Calculated properties

| compound | space group | method | result |
|---|---|---|---|
| YMgZn | Pnma, no. 62 | r2SCAN | shortest Y–Zn bond length 2.93 Å; shortest Mg–Zn bond length 3.01 Å |
| V4Ru3Ir | Pmmm, no. 47 | r2SCAN | shortest V–Ru bond length 2.58 Å; shortest V–Ir bond length 2.61 Å |
| YAuZn | Pnma, no. 62 | r2SCAN | shortest Au–Zn bond length 2.62 Å; shortest Y–Au bond length 3.01 Å |
| YSb3 | Pmm2, no. 25 | r2SCAN+rVV10 | Sb–Sb nearest-neighbor distance 2.91 Å; shortest Y–Sb bond length 3.09 Å |
| La12Ni6Sb | Im-3, no. 204 | r2SCAN | Ni–Ni nearest-neighbor distance 2.55 Å; shortest La–Ni bond length 2.76 Å; shortest La–Sb bond length 3.71 Å |
| Mg3AuZn8 | R3m | r2SCAN | Zn–Zn nearest-neighbor distance 2.54 Å; shortest Mg–Zn bond length 2.94 Å; shortest Au–Zn bond length 2.97 Å |
| KAc(CN2)2 | I422, no. 97 | r2SCAN | shortest C–N bond length 1.23 Å; shortest Ac–N bond length 2.81 Å; shortest K–N bond length 2.81 Å |
| Ca8AsP3I4 | R-3m, no. 166 | r2SCAN+rVV10 | shortest Ca–P bond length 2.85 Å; shortest Ca–As bond length 2.88 Å; shortest Ca–I bond length 3.34 Å |
| Ti4SnC2Te | P-6m2, no. 187 | r2SCAN | shortest Ti–C bond length 2.16 Å; shortest Ti–Te bond length 2.81 Å; shortest Ti–Sn bond length 2.98 Å |
| Ti3Nb13 | Amm2, no. 38 | r2SCAN | shortest Ti–Nb bond length 2.82 Å; Nb–Nb nearest-neighbor distance 2.83 Å |
| Sc2Pt2In3Ge | Cm, no. 8 | r2SCAN | shortest Pt–Ge bond length 2.54 Å; shortest Pt–In bond length 2.71 Å; shortest Sc–Pt bond length 2.83 Å; shortest Sc–Ge bond length 2.92 Å |
| C14H18Cl2N2Pd | P-1, no. 2 | r2SCAN+rVV10 | shortest H–C bond length 1.08 Å; shortest N–C bond length 1.35 Å; shortest N–Pd bond length 2.04 Å; shortest Pd–Cl bond length 2.33 Å |